First-principles data

[r2SCAN] Sc6Ru7Ga16 (Fm-3m, #225), neutral Ga-site vacancy, at (0.12, 0.12, 0.12), Wyckoff 32f, μ_Ga at the Ga-rich limit: formation enthalpy = 1.51 eV